DFT results

GeSSnTe(010) slab (space group Cm, #8), 6.3 Å thick by WC -> ionization potential 4.64 eV
Ga3AsSb2 (space group P3m1), (11-20) surface, 8.6 Å film by r²SCAN+D4 -> ionization potential 4.89 eV
A-type O3Sc2(0001) slab, 16.6 Å thick by DFT-PBEsol -> ionization potential 6.94 eV
ClLi4N(11-20) slab (space group R-3m, #166), 7.2 Å thick by revPBE -> ionization potential 3.15 eV